First-principles data

| formula | space group | system | theory | remark | result |
|---|---|---|---|---|---|
| tetragonal PtPdGe | I-4m2 | (100) facet, 4.0-Å-thick slab | r2SCAN | doubtful | electronic DOS in a window of about ±0.2 eV centered on the Fermi energy 0.458 states/eV per atom |
| HfZr3Au2 | P4mm | - | MGGAC | - | electronic DOS in a window of about ±0.2 eV centered on the Fermi energy 0.389 states/eV per atom |
| monoclinic ordered Mn2Ga0.5Al2.5 | C2/m | (100) facet, 5.9-Å-thick slab | HSE06 | - | electronic DOS in a window of about ±0.2 eV centered on the Fermi energy 0.311 states/eV per atom; spin polarization near E_F -6.83 %; maximum local spin moment 4.311 μB |
| cubic InCuAgSc | F-43m | (110) facet, 11.5-Å-thick slab | HSE12 | - | electronic DOS in a window of about ±0.2 eV centered on the Fermi energy 0.331 states/eV per atom |